Simulation summary

free-standing α-PbO₂-type (Pbcn) TiO₂(001) slab with 6 cation layers, hkl relative to a 4.5 Å × 5.5 Å × 4.9 Å cell, unpassivated | LDA on r2SCAN+rVV10 geometries (remark: not checked against measurements; these methods wrongly put other TiO2 phases below rutile) | energy above the bulk P42/mnm rutile phase: 345.9 meV per cation | E_bulk(parent crystal) − E_bulk(rutile, P42/mnm): -28.2 meV per cation